Simulation summary

Calculations on the decomposition SiHCl3* → SiHCl2* + Cl* over Ni-terminated δ-Ni2Si(100), indexed with b < a < c with rev-vdW-DF2 (remark: it probably has a faster way to split) yield a Si-Cl distance in the transition state (breaking bond) of 2.37 Å, a magnitude of the transition state's imaginary frequency (rigid slab) of 15 cm-1, a net Bader charge on the adsorbate in the transition state of -0.27 e and a zero-point correction to the forward barrier of 0.00 eV.